tetragonal Ce₄ThN₅H₄ in I4̄
functional: r²SCAN shifted to the HSE06 gap
ordinary index no at 589 nm (E ⊥ c): 3.73
index of refraction for c-polarized light (589 nm): 3.76

Zn₂SiO₄-III in Pnma
functional: r2SCAN
stiffness coefficient c44: 42.5 GPa
stiffness coefficient c55: 28.3 GPa
stiffness coefficient c66: 43.5 GPa